First-principles data

When monoclinic Pb3SnTe3S in Cm is calculated with HSE06, the calculated energy band gap is 0.92 eV.
When orthorhombic PbHg4S3Se2 in Imm2 is calculated with Hartree-Fock (remark: doubtful), the calculated direct band gap is 5.864 eV.
When trigonal Hf3SSe5 in P31m is calculated with r²SCAN+D3(BJ), the incompressibility is 35 GPa.
We ran PBEsol on monoclinic Sc6GeTe3Se2 in C2/m (constrained to the Y6GeTe3Se2 lattice) and found that its avg. NN distance r_NN is 2.837 Å and its average distance from the Sc site to its 6 nearest neighbors is 2.967 Å.
We ran r2SCAN on palmierite-type Sr3V2O8 (+1.5% [1-100] uniaxial strain) and found that its E(ε) − E(0) is 0.820 meV/atom and its longitudinal stress in uniaxial tension (+) or compression (−) is 1.389 GPa.
When tetragonal FeRu6Sb in P4/mmm (constrained to the FeNi6Sb lattice) is calculated with LDA (VWN), the calculated energy band gap is 0.00 eV.
We ran PET-OMat-S (machine-learned potential) on Ti2WSi3C6 in P3m1 and found that its elastic modulus C44 is 40.16 GPa, its ν_H is 0.334, its longitudinal sound velocity v_l (polycrystalline) is 7.419 km/s, its speed of sound (shear waves, polycrystal) is 3.707 km/s and its Θ_D (elastic) is 543.3 K.
When orthorhombic Fe3Pd5 in Cmmm (spin-polarized, FM) is calculated with vdW-DF-cx, the density of states N(E) averaged over approximately E_F ± 0.4 eV is 0.885 states/eV per atom, the near-E_F spin polarization is -64.17 % and the highest spin magnetic moment among all atomic sites is 3.181 μB.
When monoclinic C4H4N6S5 in P21/c is calculated with HSE06+D3, the average volume per atom is 12.6 A^3/atom.
When monoclinic CGeSi3 in C2/m is calculated with PBEsol, the heat of formation is 0.32 eV/atom.
We ran PET-OMat-S (machine-learned potential) on monoclinic In6N2P3As in Cm and found that its incompressibility is 68 GPa.
When orthorhombic Au2GaSn2 in Cmc21 (-1.2% [010] uniaxial strain) is calculated with PBEsol, the density of states N(E) averaged over approximately E_F ± 0.2 eV is 0.259 states/eV per atom, the E(ε) − E(0) is 0.578 meV/atom and the longitudinal stress in uniaxial tension (+) or compression (−) is -0.768 GPa.